{"compound": "Sc2Cu2Sn", "space_group": "Cmmm", "system": "(110) surface, 3.9 Å film", "method": "r2SCAN+SOC", "remark": "doubtful", "density of states within about 0.2 eV of the Fermi energy [states/eV per atom]": 0.985}